Calculated properties

Q: What does DFT (r2SCAN) give for FeIr5Sc6 (Immm)?
A: The volume is 16.6 Å³ per atom.

Q: What does DFT (r2SCAN) give for FNPu (R-3m)?
A: The volume is 14.1 Å³ per atom.